| Formula | Symmetry | System | Method | Mean transverse strain ε_trans [%] |
|---|---|---|---|---|
| tetragonal Mg2CdPI2Cl | P4/mmm | [001] axis strained uniaxially by -1% | GGA-PBE | 0.198 |
| rhombohedral Ga2CS | R3m | [0001] axis strained uniaxially by +2% | GGA-PBE | -0.180 |
| tetragonal ordered CdS0.5Se0.5 | P4/mmm | [001] axis strained uniaxially by -1.6% | GGA-PBEsol | 0.508 |
| tetragonal Pt6PbSb | P4/mmm | [110] axis strained uniaxially by +0.75% | GGA-PBE | -0.311 |
| rhombohedral In2NSb | R3m | [11-20] axis strained uniaxially by -0.75% | r2SCAN meta-GGA | 0.245 |
| kesterite copper zinc tin sulfide | - | [001] axis strained uniaxially by -1.5% | GGA-PBEsol | 0.595 |
| hexagonal Ta5VN6 | P-6 | [1-100] axis strained uniaxially by +0.5% | r2SCAN meta-GGA | -0.126 |
| berlinite-type gallium orthophosphate | - | [11-20] axis strained uniaxially by -1% | GGA-PBE | 0.212 |